First-principles data

With PBE, we obtain for zinc-blende iron mononitride [F-43m, no. 216] a density of states within about 0.2 eV of the Fermi level of 0.652 states/eV per atom and a mean Fermi velocity of 3.665 10⁵ m/s. Calculations on an ultrathin sheet of Ga2SeTe2 (on the lattice of Sb2SeTe2) with LDA (VWN) (remark: doubtful) yield a density of states within about 0.2 eV of the Fermi level of 0.724 states/eV per atom.